Calculated properties

Q: What does binary-encounter-Bethe (BEB) theory on G0W0 levels//ωB97X-D3(BJ) give for gaseous SiMe2(OSiH3) (name: dimethyl(siloxo)silicon) (remark: not checked against measurements)?
A: The total electron impact ionisation cross-section at 8 eV is 0.0368 Å², the total electron impact ionisation cross-section at 10 eV is 0.338 Å², the total electron impact ionisation cross-section at 12 eV is 0.726 Å², the total electron impact ionisation cross-section at 15 eV is 2.25 Å², the total electron impact ionisation cross-section at 20 eV is 5.98 Å² and the total electron impact ionisation cross-section at 30 eV is 11.1 Å².

Q: What does PBE0-D3(BJ)//ωB97X-D3(BJ) give for the electron-impact appearance of Cl⁺ from gaseous CoCl2(thf), with neutral CoCl(thf) and 2 e⁻ as co-products (thf: tetrahydrofuran) (remark: not checked against measurements)?
A: The 0 K thermochemical threshold energy is 16.87 eV.

Task: estimate the r²SCAN result for the F_O-Ba_Hf associate in baddeleyite-type hafnium oxide (O site with 3 Hf ligands, mean bond length 2.08 Å, net spin moment 0 μB when the charge is +1 and 1 μB when it is 0) (remark: one charge is never the lowest (negative U); from an extrapolated curve; such values missed their lab check).
Answer: Franck–Condon relaxation energy in charge state +1 after a vertical transition from charge state 0 4.05 eV and Huang–Rhys factor on the q = +1 potential energy surface, starting from the q = 0 structure 99

Q: What does r2SCAN+rVV10 give for a gain peak (mostly the Si-H stretch of SiH bonded to three Si) in the infrared difference spectrum (after less before, reacting groups only, field normal to the surface, 20 cm-1 line width) of the step SiH2Cl2(g) → SiH2Cl* + Cl* (at two bonded surface atoms (bare Si and bare Ge)) on otherwise H-covered Si(110) (1.3 nm² cell) (remark: not checked against measurements; the product may have lower forms)?
A: The increase in IIR per cell, reported as one line of the same peak amplitude is 11 km/mol.

Task: estimate the r2SCAN+rVV10 result for an uncharged 180° domain wall in an SnS-type monolayer of GeS (at +4% strain along the armchair axis with the other axis held, started on a row with an upper metal, two walls per 10 cells) (remark: not checked against measurements; the wall may be at a saddle, and functionals differ widely).
Answer: domain wall formation energy (< 0 when stripe domains are lower in energy) 246.31 meV/Å, DW thickness via the steepest gradient between neighbouring rows 4.2 angstrom and maximum polar displacement between domain walls normalized to the single-domain value 1.09

Task: estimate the r2SCAN molecular dynamics result for the recoil ejection of GaF from the surface of rearranged form of bare β-Ga2O3(010), then modified (O replaced by 2 F: 0.7 per nm²) (outward-normal kick to the whole GaF group incl. shared ligands, 3 Ga-O and 1 F-Ga bonds to the surface, Ga 0.53 Å below the highest atom, 1.37 nm² cell, 0 K, one trajectory, 16.23 eV recoil).
Answer: potential energy gain after 9.01 fs 1.79 eV, potential energy gain after 19.04 fs 4.19 eV, potential energy gain after 29.08 fs 6.17 eV, potential energy gain after 41.99 fs 7.65 eV, potential energy gain after 55.82 fs 8.33 eV and potential energy gain after 71.67 fs 9.44 eV

Task: estimate the PBE0-D3(BJ) on r2SCAN+rVV10 geometries result for the reaction Al-O + H2 → Al-H + H-O of one molecule with one Al-O bond in amorphous Al3O3N network (O bound to 3 Al is displaced from Al with 3 O and 1 N ligands, at a single representative 1.84 Å bond forming Al–O–Al angles of 112° and 141°) (remark: the same calculation in r2SCAN+rVV10 missed its lab check on reaction energies; a learned potential made the glass; other bonds change too; the search is unsure in glasses with a metal; the molecule falls apart with no barrier).
Answer: net reaction energy E_rxn (reference: molecule in vacuum and empty glass matrix, negative values favorable) 1.76 eV

Q: What does r²SCAN give for titanium disilicide (TiSi2) in Fddd, no. 70 (C54, b < a < c, uniaxial strain ⊥ (010), transverse lattice vectors fixed)?
A: The separation of the titanium–silicon neighbours most extended by the load at 0% applied tensile strain is 2.740 angstrom, the separation of the titanium–silicon neighbours most extended by the load at 1.2% applied tensile strain is 2.766 angstrom, the separation of the titanium–silicon neighbours most extended by the load at 3% applied tensile strain is 2.805 angstrom, the separation of the titanium–silicon neighbours most extended by the load at 6% applied tensile strain is 2.871 angstrom, the separation of the titanium–silicon neighbours most extended by the load at 9% applied tensile strain is 2.937 angstrom and the separation of the titanium–silicon neighbours most extended by the load at 12% applied tensile strain is 3.004 angstrom.